{"formula": "La₂O₉V₂", "sg": "C2/m, No. 12", "xc": "DFT (PBEsol)", "a [angstrom]": 14.98, "unit-cell parameter b [angstrom]": 3.709, "c [angstrom]": 6.407, "crystallographic density Dx [g/cm^3]": 5.122, "average nearest-neighbor distance ⟨dNN⟩ [angstrom]": 1.912, "β (conventional cell) [deg]": 107.5}
{"formula": "lead hafnium oxide", "sg": "I4/m, No. 87", "xc": "DFT (PBE)", "electron band mass [m₀]": 0.40}
{"formula": "α-PbO2", "sg": "Pbcn", "xc": "hybrid DFT (HSE06)", "computed direct gap Eg,dir [eV]": 0.155}
{"formula": "CSi₆Sn", "sg": "R3m, No. 160", "xc": "PET-OMAD-S (machine-learned potential)", "lowest zone-center optical phonon frequency (negative if imaginary) [cm^-1]": 103.1}
{"formula": "C₂Ge₃Si₄Sn", "sg": "Cm, No. 8", "xc": "GFN1-xTB (tight binding)", "V/N [Å³/atom]": 18.1}
{"formula": "Ba₃O₉SnTi₂", "sg": "Cmmm, No. 65", "case": "uniaxial strain ε = -1.2% along [100]", "xc": "r2SCAN+D3(BJ)-ATM", "V/N [Å³/atom]": 13.0}
{"formula": "As₂Ge₂Te₅", "sg": "P3̄m1, No. 164", "xc": "PBE0@PBE", "computed direct gap Eg,dir [eV]": 1.159}
{"formula": "AgF₃Rb", "sg": "Pm3̄m, No. 221", "case": "uniaxial strain ε = +0.5% along [111]", "xc": "DFT-LDA", "a [angstrom]": 4.258, "crystallographic density Dx [g/cm^3]": 5.384, "average nearest-neighbor distance ⟨dNN⟩ [angstrom]": 2.304, "shortest Rb–neighbor distance in the first coordination shell [angstrom]": 3.004, "first-shell Rb bond distance (max.) [angstrom]": 3.018, "average transverse strain [%]": -0.205}
{"formula": "bismuth sulphide", "sg": "C2/m, No. 12", "experiment": "Bi2S3 (orthorhombic, Pnma): formation enthalpy = -143.1 kJ/mol (298 K)", "xc": "PBEsol+D3", "remark": "doubtful: it includes the strain energy of another functional's geometry", "formation enthalpy [eV atom⁻¹]": -0.46}
{"formula": "Pt2Cu3", "sg": "R-3m", "xc": "DFT (PBE)", "V/N [Å³/atom]": 13.6}
{"formula": "Ir₅Ru₃", "sg": "Amm2, No. 38", "xc": "DFT-LDA", "remark": "doubtful: the k-mesh, or the interpolation on it, may be too coarse", "density of electronic states g(E) within roughly 0.2 eV on either side of the Fermi level [states/eV per atom]": 0.975}
{"formula": "CdS₆Sn₅", "sg": "Pm, No. 6", "case": "+1.5% (010) biaxial strain", "xc": "DFT (r2SCAN)", "electron band mass [m₀]": 0.33}
{"formula": "N₅Nb₄Ta", "sg": "C2/m, No. 12", "case": "at 10 GPa", "xc": "DFT (PBEsol)", "computed VBM–CBM gap [eV]": 0.00}
{"formula": "AsIn₂Sb", "sg": "P4̄m2, No. 115", "xc": "DFT (PBE)", "remark": "doubtful", "Hill-averaged shear modulus GH [GPa]": 18.59, "Young's modulus E in the Hill approximation [GPa]": 48.60, "second-order elastic constant C11 [GPa]": 67.12, "second-order elastic constant C12 [GPa]": 26.96, "second-order elastic constant C13 [GPa]": 31.98, "second-order elastic constant C33 [GPa]": 61.30}
{"formula": "gallium monophosphide", "sg": "Fm3̄m, No. 225", "case": "same cell size and shape as InP", "xc": "SevenNet-l3i5 (machine-learned potential)", "second-order elastic constant C11 [GPa]": 6.17, "second-order elastic constant C12 [GPa]": 16.86, "second-order elastic constant C44 [GPa]": 24.84}
{"formula": "GeSi3O8", "sg": "P-4", "case": "+0.8% biaxial strain in the (001) plane", "xc": "rigid-ion Morse (force field)", "remark": "doubtful", "V/N [Å³/atom]": 18.0}